Task: estimate the PBEsol result for Ga₃AlP₂Sb₂ (space group Cmm2, orthorhombic).
Answer: bulk modulus B0 65 GPa

Task: estimate the rVV10 result for ScHBrI (space group P6₃mc, hexagonal).
Answer: bulk modulus B0 33 GPa

Q: What does PET-OMAD-S (machine-learned potential) give for SrCuSeF (space group P4/nmm, tetragonal)?
A: The bulk modulus B0 is 64 GPa.

Q: What does PBEsol give for Ba₂Cd₂In (space group Immm, orthorhombic)?
A: The bulk modulus B0 is 29 GPa.

Task: estimate the PET-OMat-S (machine-learned potential) result for Ag₃As₁₁ (space group Cm, monoclinic).
Answer: bulk modulus B0 35 GPa

Q: What does PBEsol give for MgPb4Te3SSe (space group Cm)?
A: The bulk modulus B0 is 48 GPa.

Task: estimate the MACE-MPA-0 (machine-learned potential) result for Zr₂CoNi (space group P2₁/m, monoclinic).
Answer: bulk modulus B0 130 GPa

Task: estimate the PBEsol result for Hf₃SnH (space group Pm3̄m, cubic).
Answer: bulk modulus B0 129 GPa

Task: estimate the PET-MAD-S 1.6 (machine-learned potential) result for NaLiSn₂Cl₆ (space group R3, rhombohedral).
Answer: bulk modulus B0 9 GPa

Q: What does PBEsol give for SrAuO₂ (space group C2/m, monoclinic)?
A: The bulk modulus B0 is 92 GPa.

Task: estimate the SevenNet-0 (machine-learned potential) result for Co2NiRu5 (space group I4/mmm).
Answer: bulk modulus B0 245 GPa

Q: What does rev-vdW-DF2 give for BSeF (space group P3m1, trigonal)?
A: The bulk modulus B0 is 36 GPa.